Computed values

| crystal | method | remark | result |
|---|---|---|---|
| gas-phase reaction SiH2Br2 + H2O → SiHBr2(OH) + H2 | PBE0-D3(BJ) | - | absolute value of the TS imaginary frequency 1349 cm^-1; O-H distance of the breaking bond at the TS 1.132 Å; Si-H distance of the breaking bond at the TS 1.698 Å; TS H-H distance (new bond) 1.142 Å; d_TS(Si-O), forming bond 1.804 Å |
| the Σ65 (11 3 0)[001] symmetric tilt grain boundary in bcc W | RPBE | the same calculation in r2SCAN missed its lab check | grain boundary energy per unit area 2.445 J m-2 |